Computed values

- B on the Ge site near the interface of GeO₂ on Ge(001), depth in Ge = 3.6 Å, relative to interface 1: TASK (remark: one site in one model; shallow levels aren't counted) stable charge state throughout the Ge band gap -1 e